PET-OMat-S (machine-learned potential) predicts that cubic ordered V6CrSi0.5Ge0.5 [Fm-3] has a formation energy per atom of -0.21 eV atom⁻¹.
DFT (PBEsol) gives cubic LiTbNiSn [F-43m] an atomic volume of 17.0 Å3/atom.
HSE06 hybrid DFT predicts that hexagonal CrSnO2 [P63/mmc] (spins parallel) has a magnetization M of 0.75 μB/atom.
rev-vdW-DF2 predicts that SnS [Imm2] (+2% uniaxial strain along [001]) has an energy relative to the unstrained structure of 1.711 meV per atom and an axial stress under uniaxial loading (tensile positive) of 1.223 GPa.